Simulation summary

crystal & space group & case & functional & result \\
\hline
PtN2O2 & R-3m, no. 166 & (0001) in-plane biaxial strain of +1.5% & HSE06+D3 & lattice constant a 3.168 Å; density 6.033 g/cm³; mean distance to the nearest neighbour 1.660 Å; shortest distance from Pt to its first shell of neighbours 2.032 Å; longest distance from Pt to its first shell of neighbours 2.032 Å; strain normal to the (0001) plane -1.085 % \\
AgNb3O8 & C2/c, no. 15 & - & r2SCAN & lattice constant a 9.727 Å; lattice constant b 11.96 Å; lattice constant c 5.179 Å; density 5.673 g/cm³; mean distance to the nearest neighbour 1.913 Å; β of the conventional cell 90.91 ° \\
MgCd2S3 & I-4m2, no. 119 & - & r2SCAN & lattice constant a 4.112 Å; lattice constant c 17.35 Å; density 3.909 g/cm³; mean distance to the nearest neighbour 2.498 Å; shortest distance from S to its first shell of neighbours 2.453 Å; longest distance from S to its first shell of neighbours 2.547 Å \\
Sr2SiF8 & C2/m, no. 12 & ε_[001] = +3%, uniaxial & HSE06 & lattice constant a 9.634 Å; lattice constant b 7.392 Å; lattice constant c 4.799 Å; density 3.678 g/cm³; mean distance to the nearest neighbour 1.934 Å; shortest distance from Si to its first shell of neighbours 1.657 Å \\